r2SCAN+rVV10 predicts that a Ru atom (bonded to 4 O) of intact adsorbed RuO4 on aminated monoclinic HfO2(001), with 3.8 bridging NH2 and 3.8 bridging OH per nm² (coverage 0.95 per nm²) (remark: the surface is metastable, as it has a lower form) has a min. Ru-O bond distance of 1.68 Å, a length of the longest ruthenium–oxygen bond of 1.71 Å and a z − z(top heavy atom of the adsorbate-free surface) of 2.2 Å.
r2SCAN+rVV10 predicts that a Ru atom (in O4Ru; bonded to 4 O) of reacted RuO4 (inserted into a surface Si-Si bond) on pristine p(2×2)-reconstructed Si(100) with buckled dimers (surface concentration Γ = 0.85 nm⁻²) (remark: other products may be lower) has a min. Ru-O bond distance of 2.00 Å, a length of the longest ruthenium–oxygen bond of 2.04 Å and a z − z(top heavy atom of the adsorbate-free surface) of 1.2 Å.